Simulation summary

* SiH₄ on clean TiC(100), intact molecule, surface coverage 0.82 nm^-2: vdW-DF2 (remark: the same calculation in r2SCAN+rVV10 missed its lab check; at best metastable, as a reacted form is lower in r2SCAN+rVV10) E_ads (negative for stable adsorption) -0.04 eV
* Mo((CH3)3CN)2(N(CH3)2)2 adsorbed on Mo(110) precovered with 1.7 N(CH3)2 per nm², 1.75 nm² cell: rev-vdW-DF2 (remark: this method missed its lab check on clean surfaces) adsorption energy (negative values indicate binding) -4.08 eV, change in adsorbate binding energy from the clean surface (positive = weakened, negative = strengthened) 0.60 eV
* SiH3(NiPr2) adsorbed on α-quartz SiO2(0001) with 9.7 geminal silanols per nm², coverage 0.70 per nm², intact: ωB97M-V//r²SCAN+rVV10 (remark: the same calculation in r2SCAN+rVV10 missed its lab check) E_ads (negative for stable adsorption) -0.66 eV
* MoOCl₂ adsorbed on the (110) facet of Mo₃Si with Si as the terminating layer: rev-vdW-DF2 (remark: this method missed its lab check; some starts fell apart, so it may be short-lived) adsorption energy (negative values indicate binding) -3.87 eV, ΔEf [Mo(s), HCl(g), H₂O(g), H₂(g) reference] -2.79 eV
* Cl adatom on clean Cu(100), 0.99 adsorbates per nm²: rev-vdW-DF2 (remark: the same calculation in r2SCAN+rVV10 missed its lab check) E_ads (negative for stable adsorption) -3.57 eV, binding energy relative to ½ Cl₂ (negative = more stable than ½ Cl₂) -2.16 eV
* Co(CO)₃(NO) adsorption on Si(100)-2×1 with a single H on each atom of every dimer, intact molecule, surface coverage 0.85 nm^-2: rev-vdW-DF2//r²SCAN+rVV10 (remark: not checked against measurements; at best metastable, as a reacted form is lower in r2SCAN+rVV10) E_ads (negative for stable adsorption) -0.28 eV
* SiHMe3 adsorbed on bare NiAl(110), coverage 1.08 per nm², intact: r²SCAN+rVV10 (remark: this method missed its lab check) E_ads (negative for stable adsorption) -0.56 eV
* NH₂(ads) on bare monoclinic-phase ZrO₂(1̄11), intact molecule, surface coverage 0.75 nm^-2: rev-vdW-DF2//r²SCAN+rVV10 (remark: not checked against measurements) E_ads (negative for stable adsorption) -1.24 eV
* MoO₂Cl₂ adsorption on clean Ia-3 Y₂O₃(111), intact molecule, surface coverage 0.52 nm^-2: rev-vdW-DF2//r²SCAN+rVV10 (remark: not checked against measurements; partly dissociated, with a bond stretched by over 18%; at best metastable, as a reacted form is lower in r2SCAN+rVV10) E_ads (negative for stable adsorption) -2.95 eV
* HCOOH/W(110) adsorption system: r²SCAN+rVV10//rev-vdW-DF2 (remark: the same calculation in rev-vdW-DF2 missed its lab check) adsorption energy (negative values indicate binding) -2.12 eV, formation energy (gas-phase references: H₂O, CH₄, H₂) 0.14 eV
* EtSH adsorbed on bare NiSi(010), in the setting Pnma, whose b is the shortest axis, coverage 0.89 per nm², intact: rev-vdW-DF2 (remark: not checked against measurements; the thin slab distorts; the surface is metastable, as it has a lower form; at best metastable, as a reacted form is lower in r2SCAN+rVV10) E_ads (negative for stable adsorption) -1.00 eV
* H₂S on clean MgO(100), intact molecule, surface coverage 0.71 nm^-2: rev-vdW-DF2//r²SCAN+rVV10 (remark: not checked against measurements; at best metastable, as a reacted form is lower in r2SCAN+rVV10) E_ads (negative for stable adsorption) -0.31 eV